Calculated properties

| Formula | Space group | Method | Bulk modulus B [GPa] |
|---|---|---|---|
| MgZn2N2 | P-3m1, #164 | PET-OMAD-S (machine-learned potential) | 138 |